Mg4TeSe2S (Pmn21); r2SCAN meta-GGA; density: 3.19 g/cm3; decomposition energy (negative if stable): 18 meV per atom; atomisation energy per atom: 3.54 eV/atom
Sr24Hf5ZrO36 (P-3); r2SCAN0; density: 5.95 g/cm3; decomposition energy (negative if stable): 70 meV per atom
Y₈Sc₁₈SnN₂₇ (P3̄m1, No. 164); r2SCANh; density: 5.05 g/cm3; decomposition energy (negative if stable): 71 meV per atom
ScRu₂Sb (Fm3̄m, No. 225); r2SCAN+rVV10; density: 9.68 g/cm3; decomposition energy (negative if stable): -109 meV per atom; atomisation energy per atom: 5.77 eV/atom; DOS at the Fermi level: 0.04 per eV per atom